{"compound": "In0.6875Al0.3125As0.1875P0.8125/InP0.5As0.5 interface, pseudomorphic on InP(110)", "method": "HSE06+SOC", "electron barrier from the first layer into the second [eV]": -0.408, "hole barrier from the first layer into the second [eV]": -0.343, "theoretical first layer's gap [eV]": 1.611, "theoretical second layer's gap [eV]": 0.860}
{"compound": "Fm-3m GdSb(100) on Cmc21 BaZnF4(010)", "method": "r2SCAN+rVV10 with HSE06 band edges", "remark": "this method failed a lab check: a barrier's change between two metals on one substrate; 4f levels left out", "electron barrier [eV]": 0.52, "hole barrier [eV]": 6.65}
{"compound": "crystalline TiWN2 electrode on a-ZrO2", "method": "r2SCAN with HSE06 band edges", "remark": "a learned potential made the glass; doubtful", "hole barrier [eV]": 4.216}
{"compound": "RuAl(110) bonded to ReB2(10−10) (rhenium diboride type)", "method": "r2SCAN+rVV10", "work of separation [J/m²]": 4.87, "work of adhesion (at most twice the metal's surface energy) [J/m²]": 4.87, "contact angle [degrees]": 37, "spacing [Å]": 1.90}
{"compound": "Cd(0001) bonded to CaMoO4(001) (scheelite type)", "method": "r2SCAN+rVV10", "remark": "this method failed a lab check: a work of adhesion's change between two substrates", "work of separation [J/m²]": 0.39, "work of adhesion (at most twice the metal's surface energy) [J/m²]": 0.39, "contact angle [degrees]": 99}
{"compound": "orthorhombic BiVO4(010)/orthorhombic Si2N2O(110) stack", "method": "r2SCAN+rVV10", "work of separation [J/m²]": 2.23, "shortest distance across [Å]": 1.65, "interface dipole [eV]": -0.02}
{"compound": "substitutional P at the Al(001)/Ge(001) interface, on the Ge site", "system": "incorporated dose: 1.55x10^14 at/cm2", "method": "r²SCAN", "remark": "an idealized interface; this method failed its lab check", "electron barrier [eV]": 0.13, "hole barrier [eV]": 0.22}
{"compound": "F-43m CdSe(110) on F-43m GaN(110)", "method": "r2SCAN+rVV10 with HSE06 band edges", "valence offset (film less substrate) [eV]": 0.49, "conduction offset (film less substrate) [eV]": -1.12}
{"compound": "hexagonal WSe2(0001)/tetragonal AgLaOS(001) stack", "method": "r2SCAN+rVV10", "work of separation [J/m²]": 0.66, "shortest distance across [Å]": 2.55, "interface dipole [eV]": -0.28}
{"compound": "NiSb2 on Ge(111)", "method": "r2SCAN with HSE06 band edges", "remark": "this method failed its lab check", "electron barrier [eV]": 0.71, "hole barrier [eV]": -0.05}
{"compound": "single-layer InSe contacted by ZrSiTe", "method": "r2SCAN+rVV10 with HSE06 band edges", "remark": "this method failed a lab check: a barrier's change between two contacts, against spectra", "electron barrier [eV]": 0.855, "hole barrier [eV]": 1.557}
{"compound": "Ti5Si3(10-11)/Si(001) interface with S substituted for Si", "system": "incorporated dose: 1.69x10^14 at/cm2", "method": "r²SCAN", "remark": "another sort of site lies lower; the contact is strongly strained; a lone dopant may differ; an idealized interface; this method failed its lab check", "energy relative to the main interface site (in place of Ti, in the interface) [eV]": 0.14, "energy relative to the main interface site (in place of Si, in the interior of Ti5Si3) [eV]": 0.22, "energy relative to the main interface site (as an interstitial, in the interior of Ti5Si3) [eV]": -1.41}